Computed values

YAl(BO3)2 [R-3, No. 148] by DD-RSH-CAM with spin-orbit coupling → computed bandgap energy 9.52 eV
BiTiO3 [P1, No. 1] by r2SCAN+U+rVV10 → computed bandgap energy 0.00 eV
Gd3Ga5O12 garnet by HSE06 → computed bandgap energy 5.17 eV; vs measured: band gap = 5.7 eV (garnet, 298 K)
InCrMo2O6 [R3] by r2SCANh → computed bandgap energy 2.55 eV
AgCuSF6 [P1] by r2SCAN+rVV10 → computed bandgap energy 0.00 eV
Y11Ti9N20 [P3, No. 143], spin-unpolarized by r2SCAN → computed bandgap energy 0.00 eV
Zr2PON [P4/nmm] by r2SCAN+rVV10 → computed bandgap energy 0.23 eV
K7Ba2Ta3Se15 [P21] by HSE06 → computed bandgap energy 0.50 eV
SbB2O3F3 [P-1, No. 2] by HSE06 → computed bandgap energy 6.17 eV
CsAg2F6 [P4/m, No. 83] by r2SCAN → computed bandgap energy 0.00 eV
AgTiIO6 [P312, No. 149] by HSE06 → computed bandgap energy 1.49 eV
TlAgF4 [I41/a, No. 88] by HSE06 → computed bandgap energy 0.79 eV
MoPO4·H2O [C2/c, No. 15] by HSE06 → computed bandgap energy 3.60 eV
ordered In0.25Al0.75N [P21, No. 4] by r2SCAN → computed bandgap energy 3.06 eV
Cs3MgInSn3 [Pmn21, No. 31] by HSE06 → computed bandgap energy 0.78 eV
ordered Rb0.6Li0.4I [Pnma, No. 62] by HSE06 → computed bandgap energy 4.45 eV